Calculations on Ga2CaS3Se (P1, no. 1) with GGA-PBEsol yield a formation energy of -1.1 eV/atom.

With HSE, we obtain for AlMoB4 (P6/mmm, no. 191) (remark: without LO-TO splitting) a highest zone-center phonon frequency of 889 cm-1.

With OFR2, we obtain for ZrSnNa2Se4 (P2/m, no. 10) a formation energy of -1.2 eV/atom.

With LDA, we obtain for AgRbH2I4 (I222, no. 23) a volume of 30 Å³/atom.

With r²SCAN, we obtain for YLaO2 (R-3m, no. 166) a lowest optical phonon at the zone centre (negative if imaginary) of 97.15 cm⁻¹.

With MS1, we obtain for BeHF (I212121, no. 24) ((100) biaxial strain, ε = -2%) a volume of 10 Å³/atom.

With GGA-PBEsol, we obtain for Ba5Te3SSe (Cm, no. 8) (remark: without LO-TO splitting) a highest zone-center phonon frequency of 165 cm-1.

Calculations on Sn3ZrS7Se (P3m1, no. 156) with LDA yield a mean electron effective mass of 0.52 m_e.

Calculations on Zn2HgMg2Se5 (I-4m2, no. 119) (at p = 1.5 GPa) with GGA-PBEsol (remark: without LO-TO splitting) yield a highest zone-center phonon frequency of 338 cm-1.

Calculations on Ni6VTa (Cmmm, no. 65) (uniaxial strain ∥ [100]: +1%) with GGA-PBEsol (remark: without LO-TO splitting) yield a highest zone-center phonon frequency of 280 cm-1.

Calculations on MnAu2Ga (Fm-3m) (-1.2% uniaxial strain along [110]) with HSE yield a lowest optical phonon at the zone centre (negative if imaginary) of 66.67 cm⁻¹.

Calculations on AlAg8 (I4/mmm, no. 139) ((110) biaxial strain, ε = -3%) with HISS yield a volume of 17 Å³/atom.